| crystal | space group | theory | remark | formation energy referenced to the Cm phases of Co5Ni4Cu3 and Co5Ni4Ag3 [meV atom⁻¹] |
|---|---|---|---|---|
| AgCu2Ni4Co5 | Cm | MACE-MPA-0 (machine-learned potential) | doubtful: the cells may differ in a second way, such as a distortion that only some of them made, so their differences needn't come from the stated change | 25.15 |